First-principles data

## MgS4Zn3 [Cm, #8], Al(Zn) (site 1 of 3), 1 out of 12
vdW-DF-C09 results
remark: doubtful: it includes the strain energy of another functional's geometry
ΔE_sub: 1.17 eV

## MoPd12Sn3 [P4/mmm, #123], neutral v(Sn) (site 1 of 2), 32-atom supercell
DFT (PBEsol) results
density of states N(E) averaged over approximately E_F ± 0.4 eV: 0.607 states/eV per atom
spin polarization around the Fermi energy: 9.25 %
total magnetization of the cell: 1.533 μB
largest local spin magnetic moment μ_spin: 0.586 μB

## CaGe3Rh6Sb [P-6m2, #187], In(Ge), 1 out of 9
BEEF-vdW results
density of states N(E) averaged over approximately E_F ± 0.4 eV: 0.426 states/eV per atom

## Ti2Cu3Al [P63/mmc], (10-10) surface, 12.8 Å film
hybrid DFT (HSE06) results
WF: 3.82 eV